rhombohedral Na2PbSnCl6 in R3, No. 146, -2% uniaxial strain along [0001] by HSE06 -> theoretical electronic band gap 4.3 eV
cubic ZrAgIn in F-43m, No. 216 by HSEsol (remark: doubtful: the gap is so narrow that the bands may be crossed or inverted) -> theoretical electronic band gap 0.1 eV
orthorhombic Tl3VO4 in Imm2, No. 44 by HSE06 -> theoretical electronic band gap 3.4 eV
monoclinic Na3YP2O8 in C2/m, No. 12 by M08-SO -> theoretical electronic band gap 9.4 eV
cubic MgYAg2 in Fm-3m, No. 225 by N12-SX -> theoretical electronic band gap 0.0 eV
tetragonal B7N4P3 in I-4m2, No. 119 by GW (G0W0@r²SCAN) -> theoretical electronic band gap 1.7 eV
tetragonal ordered Sc0.5Al0.5N in P-4m2, No. 115, +1% biaxial strain in the (001) plane by evGW0@r²SCAN -> theoretical electronic band gap 3.5 eV
tetragonal AlB2N3 in I-4m2, No. 119, at 3 GPa by TASK -> theoretical electronic band gap 4.4 eV
hexagonal LuCuO2 in P63/mmc, No. 194, -0.5% biaxial strain in the (10-10) plane by r²SCAN+D3(BJ)-ATM -> theoretical electronic band gap 2.8 eV
rhombohedral Al6GaP3As4 in R3m, No. 160 by HISS+SOC -> theoretical electronic band gap 2.0 eV
rhombohedral CaZrN2 in R-3m, No. 166, -0.5% biaxial strain in the (0001) plane by TASK -> theoretical electronic band gap 1.3 eV
Cs3Rb3Au4I2 in C2/m by HSE06 -> theoretical electronic band gap 3.2 eV